Computed values

| Compound | Symmetry | Case | Method | Remark | Calculated energy gap [eV] | measured |
|---|---|---|---|---|---|---|
| Co2PtNi2Al5 | P4/mmm | (101) surface, 5.5 Å film | HSE06 | - | 0.00 | - |
| Sc2SnN | - | (11-20) film, about 10 Å thick (on the ordered crystal's own axes) | r²SCAN | - | 0.00 | - |
| Hf3N4(001) surface | C2/m, No. 12 | 10.8 Å film | HSE06 | - | 2.69 | bulk Hf3N4 (cubic Th3P4 type, I-43d): band gap = 1.8 eV (nearly direct; spectroscopy combined with theory, soft X-ray spectroscopy) |
| Mn2As2O7(110) surface | C2/m, No. 12 | 5.2 Å film | HSE06 | not the ground state | 3.69 | - |